Calculated properties

Q: What does r2SCAN meta-GGA give for tetragonal Rh2NbAl [P4/mmm]?
A: The formation energy is -0.84 eV/atom.

Task: estimate the r2SCAN meta-GGA result for hexagonal TcAlC2 [P63/mmc].
Answer: formation energy 0.06 eV/atom

Q: What does r2SCANh give for monoclinic GaTi4SbO12 [P2/m]?
A: The formation energy is -2.83 eV/atom.

Q: What does r2SCAN+rVV10 give for trigonal Al4Ge3SiSe4 [P3m1]?
A: The formation energy is -0.56 eV/atom.

Q: What does r2SCAN meta-GGA give for monoclinic Cu3TaO4 [C2/c]?
A: The formation energy is -1.61 eV/atom.

Task: estimate the DFT (PBEsol) result for monoclinic phosphorus(V) nitride [P21/c].
Answer: formation energy -0.38 eV/atom
Measurements on P3N5 (phase not stated) find a formation enthalpy of -70.4 kcal/mol (from red P).

Task: estimate the r2SCAN+rVV10 result for tetragonal Al5As4P [I-4m2].
Answer: formation energy -0.63 eV/atom

Q: What does r2SCAN meta-GGA give for tetragonal W7Si3 [P4/nmm]?
A: The formation energy is -0.14 eV/atom.

Task: estimate the r2SCAN meta-GGA result for rhombohedral La2Mg3N4 [R-3m].
Answer: formation energy -1.12 eV/atom

Q: What does DFT (PBEsol) give for Y2CdTi2S7 [C2/m]?
A: The formation energy is -1.53 eV/atom.

Task: estimate the r2SCAN meta-GGA result for tetragonal CoVMoN4 [P4122].
Answer: formation energy -0.38 eV/atom

Task: estimate the r2SCAN meta-GGA result for trigonal Hf2Zr2Mn6InGa [P-3m1].
Answer: formation energy -0.25 eV/atom

Q: What does r2SCAN meta-GGA give for tetragonal calcium dichloride?
A: The formation energy is -2.74 eV/atom.
Experiment gives CaCl2 (hydrophilite, Pnnm) a formation enthalpy of -795.8 kJ/mol (298.15 K).

Q: What does r2SCAN+rVV10 give for orthorhombic BaNiS2 [Cmcm]?
A: The formation energy is -1.44 eV/atom.

Task: estimate the DFT (PBEsol) result for Ti2WMn2C2 [I4/mmm].
Answer: formation energy -0.49 eV/atom

Q: What does r2SCAN meta-GGA give for monoclinic Ge2Si [C2]?
A: The formation energy is 0.01 eV/atom.